Simulation summary

amorphous HfO2 surface with an OH density of 6.7 nm⁻², HfCl4 adsorbed on a full inhibitor layer of butylamine (bound by BuNH2 + OH* → C4H10N* + H2O; 4.2 per nm²), 1.19 nm² surface unit cell; transition-state theory on ωB97M-V//r2SCAN+rVV10 (remark: not checked against measurements; it binds more strongly between the inhibitors; one patch of a glass that a learned potential made; rates may be too high at low temperature; with estimated vibrations); Arrhenius activation energy of molecular desorption (250 °C) 0.97 eV; log10 of the rate constant of molecular desorption in s⁻¹ (150 °C) 6.6; log10 of the rate constant of molecular desorption in s⁻¹ (250 °C) 8.9; log10 of the rate constant of molecular desorption in s⁻¹ (350 °C) 10.3
bare W(110), reaction MoO2Cl2 → MoOCl2* + O* at a full inhibitor layer of butanethiol (bound by BuSH → C4H9S* + ½ H2; 6.1 per nm²), 1.48 nm² cell; rev-vdW-DF2//r2SCAN+rVV10 (remark: not checked against measurements; the inhibitors move aside, over an unknown barrier; the top may be a constrained point on the way into the layer); transition-state energy (relative to the separated reactants) 2.35 eV; shift of the transition-state energy by the inhibitor (inhibited less uninhibited surface, each at its best site) 6.73 eV
H-terminated Ru(0001) with one H atom in every fcc hollow, MoF6 adsorbed, 1.01 nm² surface unit cell; transition-state theory on optB88-vdW//r2SCAN+rVV10 (remark: not checked against measurements; a structure isn't fully relaxed; another reaction may be faster); Arrhenius activation energy of molecular desorption (250 °C) 0.52 eV; log10 of the rate constant of molecular desorption in s⁻¹ (150 °C) 8.8; log10 of the rate constant of molecular desorption in s⁻¹ (250 °C) 10.0; log10 of the rate constant of molecular desorption in s⁻¹ (350 °C) 10.8; log10 of the rate constant of molecular desorption in s⁻¹ (450 °C) 11.4
methylated a-SiO2 representing SiOCH, with surface densities of 2.8 nm⁻² for Si-CH3 and 1.4 nm⁻² for OH, bis(cyclopentadienyl)nickel adsorbed on a full inhibitor layer of (dimethylamino)trimethylsilane (bound by SiMe3(NMe2) + H* → SiC3H9* + C2H7N; 0.7 per nm²), in-plane cell area 1.45 nm², pressure of the gas 10 Pa; transition-state theory on r2SCAN+rVV10 (remark: not checked against measurements; one patch of a glass that a learned potential made; the slab may have a lower form; with estimated vibrations); log10 of the equilibrium fractional coverage by the intact molecule, ignoring reactions (250 °C) -7.5
O-terminated TiN(111) with 1 ML O on the sites of the next N layer and H on 1/3 of the O atoms, reaction O-H* + Ru(dmbd)(CO)3 → O-Ru(CO)3(dmbd·H)* (Ru(dmbd)(CO)3 = tricarbonyl(2,3-dimethylbutadiene)ruthenium), 0.93 nm² surface unit cell; rev-vdW-DF2//r2SCAN+rVV10 (remark: r2SCAN+rVV10 missed its lab check on barriers; crowded by its periodic images); activation barrier (from the adsorbed state) 1.64 eV; transition-state energy (relative to the separated reactants) 0.92 eV
clean (111) facet of Cu, reaction Cu-[C4H11Si]* + HfCl4 → Cu-HfCl3* + [C4H11Si]Cl at a full inhibitor layer of butylsilane (bound by SiH3(nBu) → SiC4H11* + ½ H2; 6.1 per nm²), in-plane cell area 1.48 nm², pressure of the gas 10 Pa; transition-state theory on r2SCAN+rVV10 (remark: not checked against measurements; a surface atom is drawn up, over an unknown barrier; from a constrained structure, not a true saddle; the final products' energy is unknown; with estimated vibrations); log10 of the net rate per site in s⁻¹, ignoring competing reactions (150 °C) -76.8; log10 of the net rate per site in s⁻¹, ignoring competing reactions (250 °C) -62.1; log10 of the net rate per site in s⁻¹, ignoring competing reactions (350 °C) -52.1